At the r2SCAN+rVV10 level, Ge(SO4)2 (C2/c) shows a bulk over shear modulus of 1.53, a longitudinal sound speed of 3.43 km/s, a transverse sound speed of 2.03 km/s, a mean sound speed of 2.24 km/s, a Debye temperature of 285 K and a minimum lattice thermal conductivity of 0.76 W/(m K).
According to r2SCAN meta-GGA, O5 Ta1 V1 (Pnma) has a bulk over shear modulus of 2.60, a longitudinal sound speed of 6.45 km/s, a transverse sound speed of 3.25 km/s, a mean sound speed of 3.65 km/s, a Debye temperature of 427 K and a minimum lattice thermal conductivity of 1.1 W/(m K).
According to r2SCAN meta-GGA, B4 Dy1 Re1 (Pbam) (remark: metallic, and in good metals electrons carry most of the heat) has a bulk over shear modulus of 1.18, a longitudinal sound speed of 7.01 km/s, a transverse sound speed of 4.43 km/s, a mean sound speed of 4.87 km/s, a Debye temperature of 666 K and a minimum lattice thermal conductivity of 1.9 W/(m K).
At the r2SCAN meta-GGA level, Sr2NdTaO6 (P21/c) shows a bulk over shear modulus of 2.04, a longitudinal sound speed of 5.89 km/s, a transverse sound speed of 3.21 km/s, a mean sound speed of 3.58 km/s, a Debye temperature of 434 K and a minimum lattice thermal conductivity of 1.1 W/(m K).
At the r2SCAN meta-GGA level, LaOBr (P4/nmm) shows a bulk over shear modulus of 1.52, a longitudinal sound speed of 3.64 km/s, a transverse sound speed of 2.15 km/s, a mean sound speed of 2.39 km/s, a Debye temperature of 254 K and a minimum lattice thermal conductivity of 0.57 W/(m K).
According to r2SCAN meta-GGA, Cr1 Cu2 Rb2 S4 (P42/mcm) has a bulk over shear modulus of 1.79, a longitudinal sound speed of 4.01 km/s, a transverse sound speed of 2.27 km/s, a mean sound speed of 2.53 km/s, a Debye temperature of 265 K and a minimum lattice thermal conductivity of 0.59 W/(m K).
According to r2SCAN+U, Ni1 O5 Ti2 (Cmcm) has a bulk over shear modulus of 2.48, a longitudinal sound speed of 8.15 km/s, a transverse sound speed of 4.17 km/s, a mean sound speed of 4.67 km/s, a Debye temperature of 619 K and a minimum lattice thermal conductivity of 1.8 W/(m K).
At the r2SCAN meta-GGA level, Cr1 V1 (Pm-3m) (remark: metallic, and in good metals electrons carry most of the heat) shows a bulk over shear modulus of 2.01, a longitudinal sound speed of 5.81 km/s, a transverse sound speed of 3.18 km/s, a mean sound speed of 3.54 km/s, a Debye temperature of 452 K and a minimum lattice thermal conductivity of 1.2 W/(m K).
According to r2SCAN meta-GGA, lithium magnesium orthosilicate (P21/c) has a bulk over shear modulus of 1.85, a longitudinal sound speed of 7.82 km/s, a transverse sound speed of 4.38 km/s, a mean sound speed of 4.88 km/s, a Debye temperature of 665 K and a minimum lattice thermal conductivity of 1.9 W/(m K).
According to r2SCAN meta-GGA, Zr5Ir (C2/m) (remark: metallic, and in good metals electrons carry most of the heat) has a bulk over shear modulus of 2.33, a longitudinal sound speed of 4.44 km/s, a transverse sound speed of 2.32 km/s, a mean sound speed of 2.59 km/s, a Debye temperature of 279 K and a minimum lattice thermal conductivity of 0.66 W/(m K).
Measurements on Y (P63/mmc) find a longitudinal speed of sound of 4.1 km/s (293 K). Measurements on Y (hcp, P63/mmc) find a Debye temperature of 219 K (298 K, diffraction, X-ray Debye-Waller factors). Measurements on Y (α, P63/mmc) find a transverse speed of sound of 2420 m/s, or 2.42 km/s. At the r2SCAN meta-GGA level, Sm-type yttrium (remark: metallic, and in good metals electrons carry most of the heat) shows a bulk over shear modulus of 1.49, a longitudinal sound speed of 4.20 km/s, a transverse sound speed of 2.50 km/s, a mean sound speed of 2.77 km/s, a Debye temperature of 256 K and a minimum lattice thermal conductivity of 0.49 W/(m K).
According to r2SCAN meta-GGA, hafnium titanate (I41md) has a bulk over shear modulus of 2.10, a longitudinal sound speed of 7.29 km/s, a transverse sound speed of 3.93 km/s, a mean sound speed of 4.39 km/s, a Debye temperature of 579 K and a minimum lattice thermal conductivity of 1.7 W/(m K).